DFT results

* K2Pt3Te4 (space group Fmmm): GGA-PBEsol formation energy -0.5 eV/atom
* KGaH2 (space group Cmcm): LAK (remark: doubtful: it includes the strain energy of another functional's geometry) formation energy -0.3 eV/atom
* Hg3Se2Te (space group Cm): GGA-PBEsol cell parameter a 7.657 Å, b lattice parameter 4.433 Å, lattice constant c 10.85 Å, crystal density 8.004 g/cc, average distance from each atom to its closest neighbor 2.678 Å, average distance between Te and its 4 nearest neighbours 2.784 Å
* ScAs3Se4Te2 (space group Cm): MACE-MPA-0+D3(BJ) (machine-learned potential) atomic volume 26 Å³/atom
* Zn2HfO4 (space group C2/m): HSE computed direct gap E_g,dir 4.546 eV
* Sr4BiAs (space group Cmcm): GGA-PBEsol (remark: without LO-TO splitting) highest Γ-point phonon frequency 158 1/cm
* ZrSn2S5Se (space group Cm): r2SCAN+rVV10 (remark: without LO-TO splitting) highest Γ-point phonon frequency 337 1/cm
* ordered Al0.75In0.25N (space group P-43m): GGA-PBEsol static k value 9
* ordered Mg0.6Cd0.4Se (space group I-4m2), keeping the Mg3Hg2Se5 lattice: GGA-PBEsol (remark: without LO-TO splitting) highest Γ-point phonon frequency 310 1/cm
* BaSnS3 (space group R-3c): r2SCANh+SOC computed direct gap E_g,dir 0.939 eV
* gold monosulfide (AuS) (space group C2/m), under biaxial strain of -2.25% in the (100) plane: HSE06+D3 strain energy per atom 6.364 meV atom⁻¹, half-trace of the in-plane stress tensor (compression negative) -1.971 GPa
* BaTeSe2 (space group P4mm), under biaxial strain of +1% in the (001) plane: HSE03 computed band gap 0.0 eV
* Ca2IrRhN2 (space group Pmmm): r2SCAN+SOC atomic volume 16 Å³/atom
* Zr2CSb (space group P63/mmc): GGA-PBEsol atomic volume 17 Å³/atom
* KSc2BiO6 (space group R3), pressurized to 8 GPa: r²SCAN static k value 13
* PtAg3 (space group Pm-3m), pressurized to 4 GPa: vdW-DF2 (remark: doubtful) average DOS within approximately ±0.2 eV of the Fermi level 0.270 states/eV per atom
* InAlPSb (space group Pm): HSE formation energy -0.3 eV/atom
* TiSi2C3 (space group P3m1): TM directionally averaged hole effective mass (harmonic mean) 0.767 m0
* In2AlP3 (space group P3m1): GGA-PBEsol (remark: without LO-TO splitting) highest Γ-point phonon frequency 426 1/cm
* LaGaSe2 (space group P21/m): PET-OMAD-S (machine-learned potential) lowest zone-center optical phonon frequency (negative if imaginary) 31.24 1/cm
* wolframite-type ScTaO4 (space group P2/c), -2% uniaxial strain along [010]: evGW@r2SCAN computed band gap 6.8 eV
* InGa3Al3P7 (space group R3m), keeping the InGa3Al3As7 lattice: HSE computed band gap 1.5 eV
* SrAlGaS2Se2 (space group Ama2): PET-OMat-S (machine-learned potential) atomic volume 26 Å³/atom
* MgLaNS (space group P4/mmm): TASK computed band gap 1.2 eV